Simulation summary

r²SCAN predicts that potassium vanadium oxide (K₃VO₄) [I4̄2m, #121] (spin polarisation off) has a ρ of 2.61 g/cm^3 and a cohesive energy of 4.64 eV atom⁻¹.

r²SCAN predicts that Tl₃SbS₃ [R3m, #160] has a ρ of 6.79 g/cm^3, an energy relative to competing phases of -8 meV per atom and a cohesive energy of 2.96 eV atom⁻¹.

r²SCAN gives Tb₅Au₂Bi intermetallic [I4/mcm, #140] a ρ of 10.70 g/cm^3, an energy relative to competing phases of 12 meV per atom and a D(E_F) of 0.80 per eV per atom.

r2SCAN+rVV10 predicts that Y₃MgIn₂ intermetallic [P3̄m1, #164] has a ρ of 5.49 g/cm^3, an energy relative to competing phases of 4 meV per atom, a cohesive energy of 3.87 eV atom⁻¹ and a D(E_F) of 0.52 per eV per atom.

r²SCAN predicts that strontium hafnium oxide (Sr₂Hf₇O₁₆) [R3̄, #148] has a ρ of 8.92 g/cm^3, an energy relative to competing phases of 4 meV per atom and a cohesive energy of 7.48 eV atom⁻¹.

r²SCAN predicts that barium titanium oxide (Ba₃Ti₂O₆) [I4/mmm, #139] has a ρ of 5.80 g/cm^3, an energy relative to competing phases of 49 meV per atom, a cohesive energy of 6.04 eV atom⁻¹ and a D(E_F) of 0.29 per eV per atom.

r²SCAN predicts that barium lanthanum cobalt arsenide (BaLaCo₄As₄) [P4/mmm, #123] has a ρ of 7.24 g/cm^3, an energy relative to competing phases of 36 meV per atom, a cohesive energy of 4.32 eV atom⁻¹ and a D(E_F) of 0.55 per eV per atom.

r²SCAN gives strontium ruthenium oxide (Sr₂Ru₂O₇) [Fd3̄m, #227] a ρ of 5.71 g/cm^3, an energy relative to competing phases of 81 meV per atom, a cohesive energy of 5.17 eV atom⁻¹ and a D(E_F) of 0.22 per eV per atom.